DFT results

nickel monotelluride (NiTe) (#160), (112̄0)-oriented surface, slab thickness = 15.5 Å by PBEsol → work function 4.6 eV
La₄PtZn₃ (#123) by SG4 → density of states within about 0.4 eV of the Fermi level 0.894 states/eV per atom
CIn₂La₆O (#225), Si substitutional on C (Si_{C}), 1-in-4 replacement by r²SCAN (remark: doubtful) → substitution energy 1.3 eV
corundum-type Mg4Ta2O9 (P-3c1) by HSE06+BSE → binding energy of the lowest direct exciton 1.055 eV, energy of the lowest bright exciton 5.115 eV, refractive index at 589 nm with excitons 1.998
PtS₃SeTi (#156), Sb substitutional on S (Sb_{S}) (site 3 of 3), 1-in-12 replacement by r2SCAN+D3(BJ) → calculated gap between filled and empty levels 0.000 eV
ordered Ga₂.₅Al₁.₅N₃P (#8), B substitutional on Al (B_{Al}) (site 3 of 3), 1-in-6 replacement by BEEF-vdW → density of states within about 0.4 eV of the Fermi level 0.036 states/eV per atom
Ti3Pt2PdZn2Al (Amm2) by PBEsol → density of states within about 0.4 eV of the Fermi level 0.639 states/eV per atom
ordered MgS₀.₅Se₀.₅ (#31) by HSE06 → volume 24 Å³ per atom
Hf₆NZr₂ (#225), (1 1 1)-oriented surface, slab thickness = 10.3 Å by HSE06 (remark: doubtful: it includes the strain energy of another functional's geometry) → surface energy 1.9 J/m²
In₅Ti₂Zr (#139), (1 0 0)-oriented surface, slab thickness = 10.6 Å by r²SCAN → density of states within about 0.2 eV of the Fermi level 0.767 states/eV per atom
Sc3ZrO6 (P21/m), Br substituting for O (site 2 of 6), 1 in 24 by HSE03 → density of states within about 0.4 eV of the Fermi level 0.076 states/eV per atom
AlTi₂ (#194) by r2SCAN+rVV10 → formation energy -0.4 eV per atom
ordered In₂Al₀.₅Ga₁.₅NAs₃ (#8) by r²SCAN → mean distance from Al to its nearest neighbour 1.900 Å, mean distance from Ga to its nearest neighbour 1.999 Å
N₃Ta₄ (#69) by PBEsol → density of states within about 0.4 eV of the Fermi level 0.328 states/eV per atom
PdRhTi₄ (#123), neutral vacant Ti site (Vac_{Ti}) (next to 1 Pd, 4 Rh and 9 Ti), supercell of 54 atoms by mBEEF → density of states within about 0.4 eV of the Fermi level 0.770 states/eV per atom
BiHfTi (#62), neutral vacant Bi site (Vac_{Bi}), 24-atom simulation cell, with respect to the elemental phases by r²SCAN → formation energy 2.2 eV
Se₂Te (#5), two-dimensional (2D) nanosheet, layer count 2 by HSE06+D3 → calculated smallest direct gap 2.377 eV, hole mass (harmonic mean over directions) 0.641 m_e
Si₆TaVW (#42), (0 1 0)-oriented surface, slab thickness = 15.8 Å by SCAN+rVV10 → density of states within about 0.2 eV of the Fermi level 0.427 states/eV per atom
AgAl₂Zr₂ (#127) by SevenNet-l3i5 (machine-learned potential) (remark: doubtful: it relaxed to a cell whose proportions differ from the given one's by over 8%) → elastic constant C44 59.65 GPa, Poisson's ratio (Hill average) 0.306, longitudinal speed of sound in a polycrystal 5.056 km/s, transverse speed of sound in a polycrystal 2.674 km/s, elastic Debye temperature 329.8 K
Ge₃Nb₃Ta₂Ti (#146) by HSE06 → density of states within about 0.4 eV of the Fermi level 0.384 states/eV per atom
In₃Mg₂Pd₂ (#12), (1 0 0)-oriented surface, slab thickness = 13.7 Å by r2SCAN+SOC (remark: doubtful) → density of states within about 0.2 eV of the Fermi level 0.451 states/eV per atom
Mg₃Pd₄Sb (#166), As substitutional on Sb (As_{Sb}), 1-in-4 replacement by r²SCAN → substitution energy 0.5 eV
Bi₂LaSb₂ (#63), (1 0 0)-oriented surface, slab thickness = 4.5 Å by HSE06 → density of states within about 0.2 eV of the Fermi level 0.223 states/eV per atom
Au₂In₃PtSc₃ (#157), Cu substitutional on Au (Cu_{Au}), 1-in-6 replacement by HSE06 → density of states within about 0.4 eV of the Fermi level 0.324 states/eV per atom